Computed values

Calculations on Ge1 Sb2 Se1 Te3 [#160] with rev-vdW-DF2 yield a unit cell dimension a of 4.218 Å and a cell length c of 40.63 Å.

With PBEsol+D3, we obtain for In substituting for Cu (InCu) (7-fold site) in Cu3 Se2 [#8] (1 in 18) (remark: doubtful: it includes the strain energy of another functional's geometry) a substitution energy E_sub of -0.17 eV.

Calculations on the Co1 Rh1 (11-20) surface [#166] (7.8 Å film) with r2SCAN (remark: doubtful: it includes the strain energy of another functional's geometry) yield a γ_surf of 2.31 J/m^2.

Calculations on Mg1 Sr7 [#187] with r2SCAN yield a calculated bandgap energy of 0.00 eV.